Task: estimate the DFT-PBEsol result for AlN:Yb (8.33 cat%), layered hexagonal structure with the layers fixed flat (stress-free, one quasi-random Al44Yb4N48 cell) (remark: not checked against measurements).
Answer: a-axis length 3.354 Å and c-axis lattice parameter 4.221 Å

Task: estimate the harmonic transition-state theory on rev-vdW-DF2 result for bond scission in MoO(HCl)(NH2)Cl2* to give MoO(NH2)Cl2* and HCl* on a β-Mo2N(001) slab terminated by Mo and N atoms (remark: this method missed its lab check on barriers; the saddle is mainly another motion than the bond's breaking).
Answer: log10(kf/s⁻¹) at 200 °C 6.5, log10(kf/s⁻¹) at 300 °C 7.9, log10(kf/s⁻¹) at 400 °C 8.9 and log10 kb (s⁻¹ per site, unit coverages) at 300 °C 6.8

Task: estimate the transition-state theory on RPBE//r²SCAN+rVV10 result for the reaction SiHCl3(g) → SiHCl2* + Cl* (dissociative adsorption; SiHCl2 goes to the C atom and Cl to the Si atom) at two bonded surface atoms (bare Si and bare C) on otherwise H-covered 4H-SiC(11-20) (1.07 nm² cell) (remark: r2SCAN+rVV10 missed its lab check on barriers).
Answer: log10 r (r in s⁻¹ per free site), from the gas phase at 1 Torr and 1100 °C -1.5, log10 r (r in s⁻¹ per free site), from the gas phase at 1 Torr and 1350 °C -1.0 and log10 r (r in s⁻¹ per free site), from the gas phase at 1 Torr and 1600 °C -0.6

Task: estimate the RPBE result for diffusion of host Ru atoms along the [1-210](10-12) STGB of HCP ruthenium (remark: the same calculation in r2SCAN missed its lab check; may depend on the cell's width).
Answer: minimum activation energy over directions, referenced to bulk diffusion -1.50 eV

Task: estimate the LAK on r²SCAN geometries result for an O atom (of a hydroxyl; neighbours Ga at 1.85 Å (which has 4 O), In at 2.16 Å (4 O); H at 1.007 Å; 1.01 Å from the defect) at an O vacancy holding two H (charge +2; as one H on metal and a hydroxyl; the missing O was bonded to 2 In, 1 Ga and 1 Zn; nearest metals In at 1.6 Å, Ga at 2.4 Å, In at 2.5 Å, Zn at 2.8 Å and In at 3.7 Å) in a-In–Ga–Zn–O with cation ratio In:Ga:Zn = 4:1:1 (remark: such values missed their lab check; a learned potential made the glass).
Answer: ¹⁷O quadrupole coupling constant (C_Q) 5.41 MHz and quadrupolar asymmetry 0.70

Q: What does r²SCAN-D4/SMD//B3LYP-D4 give for the aqueous-phase process Si(OH)3(NHCH3) + H3PO4 → CH3(NH2) + Si(OH)3(OP(O)(OH)2) (undissociated molecules at 1 mol/L in pure water, no explicit solvent) (remark: checked against only a few measurements)?
A: The ΔG_rxn at 25 °C is -46.0 kJ mol⁻¹.

Q: What does r²SCAN ΔSCF give for Y on Ga's site in CuAu-I ordered InGaAs2 (P-4m2) (In and Ga in alternate (001) planes (the real alloy is mostly random), charge 0, atom: As with 1 Ga at 2.44 Å, 2 In at 2.61 Å and 1 Y at 2.75 Å, 2.7 Å from the defect) (remark: such values missed their lab check; one k-point can split like atoms by about 0.3 eV)?
A: The As 3d binding energy shift with respect to the pristine bulk is -0.35 eV, the initial-state contribution to the As 3d core-level shift relative to the perfect crystal is -0.46 eV and the core-hole screening component of the arsenic 3d XPS chemical shift vs. the defect-free crystal is 0.11 eV.

Task: estimate the collision theory for hard spheres 5 Å across result for the insertion TiI4(g) + SiH2(g) → Ti(SiH2I)I3(g) (remark: not checked against measurements; no saddle was found, and the real rate may be far lower; one step's saddle wasn't found in DFT; may be far slower at low pressure).
Answer: log10 of an upper bound on the high-pressure-limit rate coefficient in cm³ molecule⁻¹ s⁻¹ at 100 °C -9.4, log10 of an upper bound on the high-pressure-limit rate coefficient in cm³ molecule⁻¹ s⁻¹ at 200 °C -9.3, log10 of an upper bound on the high-pressure-limit rate coefficient in cm³ molecule⁻¹ s⁻¹ at 300 °C -9.3 and log10 of an upper bound on the high-pressure-limit rate coefficient in cm³ molecule⁻¹ s⁻¹ at 400 °C -9.3

Q: What does CCSD(T)//ωB97X-D3(BJ) give for e + TaO(OH)2 → OH + TaO(OH)+ + 2e (dissociative ionization, gas phase) (remark: not checked against measurements)?
A: The thermochemical threshold at 0 K is 13.10 eV.

Task: estimate the r²SCAN+rVV10 result for tetragonal Hf0.5Zr0.5O2 (P42/nmc) (clamped to the polar phase's (101) plane at +3% biaxial strain, in its own lowest orientation, one quasi-random Hf16Zr16O64 cell) (remark: not checked against measurements; the tetragonal cell is distorted, and is tetragonal only on average).
Answer: short lattice constant of the pseudocubic cell 5.055 Å, second-longest pseudocubic lattice parameter 5.191 Å and pseudocubic long-axis length 5.207 Å

Task: estimate the ωB97M-V without VV10//ωB97X-D3(BJ) result for gaseous WMe6 (name: hexamethyltungsten) (remark: not checked against measurements).
Answer: static electronic polarizability (αxx + αyy + αzz)/3 19.8 Å^3

Q: What does scalar-relativistic ωB97M-V give for an isolated pair of neutral B and Mo atoms (lowest electronic state found, relative to the separate atoms) (remark: not checked against measurements)?
A: The potential energy of interaction with the atoms 0.9 Å apart is 56.30 eV, the potential energy of interaction with the atoms 1 Å apart is 32.64 eV, the potential energy of interaction with the atoms 1.1 Å apart is 18.56 eV, the potential energy of interaction with the atoms 1.2 Å apart is 9.879 eV, the potential energy of interaction with the atoms 1.3 Å apart is 4.349 eV and the potential energy of interaction with the atoms 1.4 Å apart is 1.081 eV.

Q: What does DFT-HSE06 give for H_i in a-In-Ga-Zn-O (In:Ga:Zn = 2:1:2) (mean over sites) (remark: a learned potential made the glass; not checked against measurements; in r2SCAN it would probably ionise first at some sites)?
A: The smallest activation energy for an elementary H jump between metal cations, charge state -1 is 0.88 eV.

Q: What does one-shot HSE06 on r²SCAN+rVV10 orbitals and geometries give for a vacuum-separated HfO2 (101) slab containing 5 cation planes and constructed from the tetragonal structure (space group P42/nmc) (indexed on a 3.6 × 3.6 × 5.2 Å cell, with 3 H2O taken up on each face per 45 Å² cell) (remark: this method missed its lab check; it may have no barrier to the lower form; sensitive to the arrangement of H; only metastable; the k-mesh can miss a band edge)?
A: The ionization energy from the bulk VBM averaged over both surfaces is 7.13 eV.

Task: estimate the HSE06-D3//r²SCAN+rVV10 result for CO on the pristine trigonal α-quartz SiO2 (0001) surface closed by siloxane bridges (coverage 0.70 per nm², intact) (remark: not checked against measurements).
Answer: adsorbate binding energy Eb (more negative = stronger binding) -0.16 eV

Task: estimate the r²SCAN molecular dynamics result for one impact of a neutral 14.3 eV Xe atom on clean Pt(111) (incident at 45° from the normal, on a line that passes 1.72 Å from Pt at the top and 1.99 Å from Pt at the top, slab at 0 K, depths below the host's highest atom, negative above it) (remark: one trajectory, not a mean).
Answer: net potential-energy increase ΔEp after 1.3 fs -0.06 eV, net potential-energy increase ΔEp after 16.5 fs -0.10 eV, net potential-energy increase ΔEp after 30.6 fs -0.11 eV, net potential-energy increase ΔEp after 44.8 fs -0.01 eV, net potential-energy increase ΔEp after 59 fs 0.52 eV and net potential-energy increase ΔEp after 73.9 fs 2.92 eV